* tantalum monosulfide (P6₃/mmc, hexagonal): LDA volume 14.8 Å3/atom